First-principles data

Crystal	Space group	System	Theory	Remark	Result
Ti2GeSi3	C2	(10-1) surface	DFT-r2SCAN	-	surface energy per unit area 1.81 J/m2
CsAg$_{2}$PaTe$_{2}$S$_{2}$	C2/m	-	r2SCANh	-	atomic volume 31.4 Å3/atom
NaCaMgZrCo$_{3}$Si$_{3}$	P4/nmm	-	DFT-r2SCAN	-	net magnetic moment μ 0.00 μB per atom
Ca$_{6}$RhCu$_{3}$Zn$_{2}$As$_{6}$ (11$\bar{2}$3) surface	P$\bar{6}$2m	-	DFT-r2SCAN	-	surface energy per unit area 0.95 J/m2
PdPbSn (201) surface	Cmce	-	DFT-r2SCAN	-	vacuum work function 4.19 eV
BaO (barium oxide)	P6$_{3}$/mmc	(11$\bar{2}$0) face	DFT-r2SCAN	-	surface energy per unit area 0.44 J/m2
KIn2	Imma	-	r2SCAN+rVV10	-	net magnetic moment μ 0.00 μB per atom
Rb$_{7}$Er$_{6}$IrS$_{14}$ (3$\bar{1}$$\bar{2}$7) surface	R$\bar{3}$	-	DFT-r2SCAN	may be polar	surface energy per unit area 0.52 J/m2
LiTcO$_{4}$ (lithium pertechnetate)	P$\bar{1}$	-	DFT-r2SCAN	-	density 3.30 g/cm^3; ΔE vs. competing phases -169 meV atom⁻¹; cohesive energy 4.99 eV per atom
Zr$_{2}$ZnN (001) surface	C2/m	-	DFT (LDA)	-	surface energy per unit area 1.69 J/m2
NaAl$_{26}$B$_{54}$	P6/mmm	-	DFT-r2SCAN	-	density 3.16 g/cm^3; ΔE vs. competing phases 35 meV atom⁻¹; cohesive energy 5.34 eV per atom; DOS at E$_{F}$ 0.11 per eV per atom
Cd2Cr3IrS8	R-3m	-	DFT-HSE06	-	computed direct gap E$_{g}$^dir 2.49 eV